Simulation summary

SrRh2Zn (space group R-3m); DFT (PBEsol); lowest optical phonon at the zone centre (negative if imaginary): 49.62 cm⁻¹; resistivity from phonons at 300 K (in the basal plane): 31.26 μΩ cm; resistivity from phonons at 300 K (along c): 149.1 μΩ cm; electron-phonon coupling constant λ: 0.275; electrons' mean free path at 300 K: 10.06 nm
C15 TaV2 (space group Fd-3m), -1.6% biaxial strain in the (111) plane; DFT (PBEsol); lowest optical phonon at the zone centre (negative if imaginary): 158.4 cm⁻¹
scandium arsenate (space group I4_1/a); DFT-LDA; lowest optical phonon at the zone centre (negative if imaginary): 176.8 cm⁻¹
NbCoPd (space group Imm2); HSE06 hybrid DFT (remark: doubtful); lowest optical phonon at the zone centre (negative if imaginary): 155.9 cm⁻¹
ZrCoAs (space group F-43m), -1.2% biaxial strain in the (001) plane; HSE06 hybrid DFT; lowest optical phonon at the zone centre (negative if imaginary): 222.4 cm⁻¹
Cs3RbN6Br2 (space group P4), on the lattice of Cs3RbN6I2; r2SCAN meta-GGA; lowest optical phonon at the zone centre (negative if imaginary): 30.47 cm⁻¹; mean electronic relative permittivity: 2.525; long-wavelength refractive index (mean over directions): 1.589; birefringence (extraordinary less ordinary index): -0.092
LaCu2P2 (space group P-3m1); DFT (PBEsol); lowest optical phonon at the zone centre (negative if imaginary): 87.86 cm⁻¹; resistivity from phonons at 300 K (in the basal plane): 21.06 μΩ cm; resistivity from phonons at 300 K (along c): 22.16 μΩ cm; electron-phonon coupling constant λ: 0.350; electrons' mean free path at 300 K: 6.990 nm
Bi2S2Se (space group R-3m), +0.8% uniaxial strain along [1-100]; PET-OMat-S+D3(BJ) (machine-learned potential); lowest optical phonon at the zone centre (negative if imaginary): 41.39 cm⁻¹